Calculated properties

isolated neutral Mn–Y diatomic system, lowest electronic state found, head-on collision, vs. center-of-mass energy by scalar-relativistic CCSD(T) (remark: not checked against measurements) -> distance of closest approach at 10 eV 1.473 Å, distance of closest approach at 30 eV 1.251 Å, distance of closest approach at 100 eV 1.008 Å, distance of closest approach at 300 eV 0.801 Å, distance of closest approach at 1000 eV 0.582 Å, distance of closest approach at 3000 eV 0.4028 Å
an isolated pair of neutral Sn and Au atoms, lowest electronic state found, head-on collision, by centre-of-mass energy by scalar-relativistic r2SCAN (remark: not checked against measurements) -> distance of closest approach at 1 eV 1.966 Å, distance of closest approach at 3 eV 1.891 Å, distance of closest approach at 10 eV 1.735 Å, distance of closest approach at 30 eV 1.533 Å, distance of closest approach at 100 eV 1.270 Å, distance of closest approach at 300 eV 1.018 Å
isolated neutral Y–Pt diatomic system, lowest electronic state found, head-on collision, vs. center-of-mass energy by scalar-relativistic r2SCAN (remark: not checked against measurements; lacks spin-orbit coupling, which matters here) -> distance of closest approach at 1 eV 1.742 Å, distance of closest approach at 3 eV 1.694 Å, distance of closest approach at 10 eV 1.580 Å, distance of closest approach at 30 eV 1.411 Å, distance of closest approach at 100 eV 1.176 Å
isolated neutral Sr–Os diatomic system, lowest electronic state found, head-on collision, vs. center-of-mass energy by scalar-relativistic Hartree-Fock (remark: not checked against measurements) -> distance of closest approach at 300 eV 0.947 Å, distance of closest approach at 1000 eV 0.704 Å, distance of closest approach at 3000 eV 0.517 Å
isolated neutral As–La diatomic system, lowest electronic state found, head-on collision, vs. center-of-mass energy by scalar-relativistic Hartree-Fock (remark: not checked against measurements) -> distance of closest approach at 1000 eV 0.678 Å, distance of closest approach at 3000 eV 0.477 Å
isolated neutral Pd–I diatomic system, lowest electronic state found, head-on collision, vs. center-of-mass energy by scalar-relativistic ωB97M-V (remark: not checked against measurements) -> distance of closest approach at 1 eV 1.987 Å, distance of closest approach at 3 eV 1.890 Å, distance of closest approach at 10 eV 1.709 Å, distance of closest approach at 30 eV 1.491 Å, distance of closest approach at 100 eV 1.225 Å, distance of closest approach at 300 eV 0.982 Å
isolated neutral F–Cr diatomic system, lowest electronic state found, head-on collision, vs. center-of-mass energy by scalar-relativistic Hartree-Fock (remark: not checked against measurements) -> distance of closest approach at 1 eV 1.394 Å, distance of closest approach at 3 eV 1.337 Å, distance of closest approach at 10 eV 1.211 Å, distance of closest approach at 30 eV 1.021 Å, distance of closest approach at 100 eV 0.761 Å, distance of closest approach at 300 eV 0.568 Å
an isolated pair of neutral V and W atoms, lowest electronic state found, head-on collision, by centre-of-mass energy by scalar-relativistic PBE0 (remark: not checked against measurements; lacks spin-orbit coupling, which matters here) -> distance of closest approach at 1 eV 1.609 Å, distance of closest approach at 3 eV 1.533 Å, distance of closest approach at 10 eV 1.403 Å, distance of closest approach at 30 eV 1.245 Å, distance of closest approach at 100 eV 1.036 Å
isolated neutral Cu–Zr diatomic system, lowest electronic state found, head-on collision, vs. center-of-mass energy by scalar-relativistic PBE0 (remark: not checked against measurements) -> distance of closest approach at 1 eV 1.857 Å, distance of closest approach at 3 eV 1.730 Å, distance of closest approach at 10 eV 1.510 Å, distance of closest approach at 30 eV 1.283 Å, distance of closest approach at 100 eV 1.028 Å, distance of closest approach at 300 eV 0.807 Å
isolated neutral K–Hg diatomic system, lowest electronic state found, head-on collision, vs. center-of-mass energy by scalar-relativistic LDA (remark: not checked against measurements) -> distance of closest approach at 1000 eV 0.631 Å, distance of closest approach at 3000 eV 0.4436 Å
isolated neutral H–Li diatomic system, lowest electronic state found, head-on collision, vs. center-of-mass energy by scalar-relativistic Hartree-Fock (remark: not checked against measurements) -> distance of closest approach at 1 eV 1.016 Å, distance of closest approach at 3 eV 0.889 Å, distance of closest approach at 10 eV 0.661 Å, distance of closest approach at 30 eV 0.397 Å, distance of closest approach at 100 eV 0.194 Å, distance of closest approach at 300 eV 0.0947 Å
isolated neutral Se–Kr diatomic system, lowest electronic state found, head-on collision, vs. center-of-mass energy by scalar-relativistic r2SCAN (remark: not checked against measurements) -> distance of closest approach at 1000 eV 0.616 Å, distance of closest approach at 3000 eV 0.431 Å
isolated neutral Nb–Ir diatomic system, lowest electronic state found, head-on collision, vs. center-of-mass energy by scalar-relativistic CCSD(T) (remark: not checked against measurements) -> distance of closest approach at 300 eV 0.948 Å, distance of closest approach at 1000 eV 0.719 Å, distance of closest approach at 3000 eV 0.527 Å
isolated neutral H–Hf diatomic system, lowest electronic state found, head-on collision, vs. center-of-mass energy by scalar-relativistic r2SCAN (remark: not checked against measurements; lacks spin-orbit coupling, which matters here) -> distance of closest approach at 1 eV 1.242 Å, distance of closest approach at 3 eV 1.154 Å, distance of closest approach at 10 eV 0.976 Å, distance of closest approach at 30 eV 0.764 Å, distance of closest approach at 100 eV 0.540 Å
an isolated pair of neutral Ne and Pt atoms, lowest electronic state found, head-on collision, by centre-of-mass energy by scalar-relativistic r2SCAN (remark: not checked against measurements; lacks spin-orbit coupling, which matters here) -> distance of closest approach at 1 eV 2.003 Å, distance of closest approach at 3 eV 1.694 Å, distance of closest approach at 10 eV 1.437 Å, distance of closest approach at 30 eV 1.217 Å, distance of closest approach at 100 eV 0.969 Å
isolated neutral Ne–Kr diatomic system, lowest electronic state found, head-on collision, vs. center-of-mass energy by scalar-relativistic Hartree-Fock (remark: the same calculation in r2SCAN missed its lab check on noble gases' repulsion below 80 eV) -> distance of closest approach at 1 eV 2.253 Å, distance of closest approach at 3 eV 1.944 Å, distance of closest approach at 10 eV 1.589 Å, distance of closest approach at 30 eV 1.229 Å, distance of closest approach at 100 eV 0.900 Å, distance of closest approach at 300 eV 0.677 Å
isolated neutral Sr–Ag diatomic system, lowest electronic state found, head-on collision, vs. center-of-mass energy by scalar-relativistic r2SCAN (remark: not checked against measurements) -> distance of closest approach at 1000 eV 0.677 Å, distance of closest approach at 3000 eV 0.4776 Å
isolated neutral Sc–Bi diatomic system, lowest electronic state found, head-on collision, vs. center-of-mass energy by scalar-relativistic LDA (remark: not checked against measurements; lacks spin-orbit coupling, which matters here) -> distance of closest approach at 1 eV 1.971 Å, distance of closest approach at 3 eV 1.891 Å, distance of closest approach at 10 eV 1.713 Å, distance of closest approach at 30 eV 1.473 Å, distance of closest approach at 100 eV 1.171 Å
an isolated pair of neutral K and Kr atoms, lowest electronic state found, head-on collision, by centre-of-mass energy by scalar-relativistic CCSD(T) (remark: not checked against measurements) -> distance of closest approach at 1000 eV 0.542 Å
isolated neutral Cl–Ag diatomic system, lowest electronic state found, head-on collision, vs. center-of-mass energy by scalar-relativistic MP2 (remark: not checked against measurements) -> distance of closest approach at 1 eV 1.714 Å, distance of closest approach at 3 eV 1.643 Å, distance of closest approach at 10 eV 1.489 Å, distance of closest approach at 30 eV 1.279 Å, distance of closest approach at 100 eV 1.019 Å, distance of closest approach at 300 eV 0.800 Å
isolated neutral B–Au diatomic system, lowest electronic state found, head-on collision, vs. center-of-mass energy by scalar-relativistic PBE0 (remark: not checked against measurements) -> distance of closest approach at 1 eV 1.435 Å, distance of closest approach at 3 eV 1.374 Å, distance of closest approach at 10 eV 1.241 Å, distance of closest approach at 30 eV 1.062 Å, distance of closest approach at 100 eV 0.838 Å, distance of closest approach at 300 eV 0.634 Å
an isolated pair of neutral Ca atoms, lowest electronic state found, head-on collision, by centre-of-mass energy by scalar-relativistic r2SCAN (remark: not checked against measurements) -> distance of closest approach at 1 eV 2.553 Å, distance of closest approach at 3 eV 2.053 Å, distance of closest approach at 10 eV 1.650 Å, distance of closest approach at 30 eV 1.319 Å, distance of closest approach at 100 eV 0.973 Å, distance of closest approach at 300 eV 0.723 Å
isolated neutral F–Re diatomic system, lowest electronic state found, head-on collision, vs. center-of-mass energy by scalar-relativistic ωB97M-V (remark: not checked against measurements; lacks spin-orbit coupling, which matters here) -> distance of closest approach at 1 eV 1.451 Å, distance of closest approach at 3 eV 1.404 Å, distance of closest approach at 10 eV 1.278 Å, distance of closest approach at 30 eV 1.111 Å, distance of closest approach at 100 eV 0.893 Å
an isolated pair of neutral Cu and Cd atoms, lowest electronic state found, head-on collision, by centre-of-mass energy by scalar-relativistic PBE0 (remark: not checked against measurements) -> distance of closest approach at 1000 eV 0.617 Å, distance of closest approach at 3000 eV 0.4467 Å
isolated neutral S–K diatomic system, lowest electronic state found, head-on collision, vs. center-of-mass energy by scalar-relativistic PBE0 (remark: not checked against measurements) -> distance of closest approach at 1 eV 1.885 Å, distance of closest approach at 3 eV 1.762 Å, distance of closest approach at 10 eV 1.517 Å, distance of closest approach at 30 eV 1.232 Å, distance of closest approach at 100 eV 0.959 Å, distance of closest approach at 300 eV 0.694 Å
isolated neutral Fe–Te diatomic system, lowest electronic state found, head-on collision, vs. center-of-mass energy by scalar-relativistic LDA (remark: not checked against measurements) -> distance of closest approach at 1 eV 1.751 Å, distance of closest approach at 3 eV 1.691 Å, distance of closest approach at 10 eV 1.554 Å, distance of closest approach at 30 eV 1.357 Å, distance of closest approach at 100 eV 1.096 Å, distance of closest approach at 300 eV 0.858 Å
an isolated pair of neutral K and Ir atoms, lowest electronic state found, head-on collision, by centre-of-mass energy by scalar-relativistic r2SCAN (remark: not checked against measurements; lacks spin-orbit coupling, which matters here) -> distance of closest approach at 1 eV 1.876 Å, distance of closest approach at 3 eV 1.742 Å, distance of closest approach at 10 eV 1.537 Å, distance of closest approach at 30 eV 1.325 Å, distance of closest approach at 100 eV 1.070 Å
isolated neutral Te–W diatomic system, lowest electronic state found, head-on collision, vs. center-of-mass energy by scalar-relativistic PBE0 (remark: not checked against measurements) -> distance of closest approach at 300 eV 1.000 Å, distance of closest approach at 1000 eV 0.747 Å, distance of closest approach at 3000 eV 0.551 Å
an isolated pair of neutral Mg and Rb atoms, lowest electronic state found, head-on collision, by centre-of-mass energy by scalar-relativistic PBE0 (remark: not checked against measurements) -> distance of closest approach at 1 eV 2.715 Å, distance of closest approach at 3 eV 2.213 Å, distance of closest approach at 10 eV 1.700 Å, distance of closest approach at 30 eV 1.343 Å, distance of closest approach at 100 eV 0.984 Å, distance of closest approach at 300 eV 0.714 Å
isolated neutral Si–Zn diatomic system, lowest electronic state found, head-on collision, vs. center-of-mass energy by scalar-relativistic r2SCAN (remark: not checked against measurements) -> distance of closest approach at 1000 eV 0.4664 Å, distance of closest approach at 3000 eV 0.3115 Å
an isolated pair of neutral Sc and Ba atoms, lowest electronic state found, head-on collision, by centre-of-mass energy by scalar-relativistic ωB97M-V (remark: not checked against measurements) -> distance of closest approach at 1000 eV 0.612 Å, distance of closest approach at 3000 eV 0.4278 Å
isolated neutral K–As diatomic system, lowest electronic state found, head-on collision, vs. center-of-mass energy by scalar-relativistic MP2 (remark: not checked against measurements) -> distance of closest approach at 1 eV 2.247 Å, distance of closest approach at 3 eV 1.982 Å, distance of closest approach at 10 eV 1.614 Å, distance of closest approach at 30 eV 1.323 Å, distance of closest approach at 100 eV 1.029 Å, distance of closest approach at 300 eV 0.761 Å